Simulation summary

formula, symmetry, case, theory, remark, atomic p spin population ρ_p (PAW sphere) [electrons]
α-Al2O3, R-3c, "Ge on Al's site next to Zn on Al's site, charge -1, spin 1/2, about C3 symmetry, nucleus: O with 3 Al at 1.82 to 1.93 Å and 1 Ge at 2.07 Å, 2.07 Å from the atom with the most spin, mean of 3 alike", HSE06, this charge is never the stable one, 0.088
o-HfO₂, "Pca2₁, #29", "Si–O defect pair (Si_Hf–Oᵢ), charge +1, spin 1/2, about C1 symmetry, nucleus: O with 4 Hf at 2.10 to 2.27 Å, 3.47 Å from the atom with the most spin", HSE06, the electron may be partly the host's own, 0.024